Within r2SCAN+U+rVV10, CsFe2GeI8 (P1) is found to have a Ge quadrupolar coupling constant C_Q (absolute value) of 7.89 MHz and a highest Ge NQR frequency of 1.22 MHz.

Within r2SCAN+rVV10, C16H12N4O2S (P-1) is found to have a m_h* (10° from b*) of 0.46 m0 and a hole mass 7° off the a-axis of 3.1 m0.

chromium manganese boride (CrMn2B4) (Immm) was studied in r2SCAN meta-GGA, where its cell volume per atom equals 8.1 Å³/atom.

magnesium manganese iron oxide (MgMnFeO4) (P4_122) was studied in r2SCAN+U, where its formation energy relative to the convex hull equals 6 meV per atom and its ρ equals 4.49 g/cm³.

Within r2SCAN+U, copper mercury cobalt fluoride (CuHgCoF6) (C2/c) is found to have an E_f of -1.92 eV atom⁻¹.

MgAt2O6 (P2_1) was studied in r2SCAN meta-GGA, where its calculated minimum direct band gap equals 3.43 eV, its calculated band gap including spin-orbit coupling equals 2.21 eV and its calculated direct band gap with SOC equals 2.40 eV.

barium plutonium oxide (BaPuO3) (Pm-3m) was studied in r2SCAN meta-GGA, where its minimum Pu–O interatomic distance equals 2.20 Å and its minimum Ba–O interatomic distance equals 3.11 Å.

Within r2SCAN meta-GGA, ZnH2P2O7 (C2/c) is found to have a H quadrupolar coupling constant C_Q (absolute value) of 0.168 MHz, a highest H NQR frequency of 0.132 MHz, a principal EFG component V_zz at the P site of -5.29 ×10²¹ V/m² and an asymmetry parameter η of the P EFG tensor of 0.88.